Computed values

According to DFT-LDA, SnGe4Si7 (P3m1) has a formation energy of 0.1 eV per atom.
At the SCAN level, MnSb2 (I4/mcm) shows a net spin moment of 1.2 μB/atom.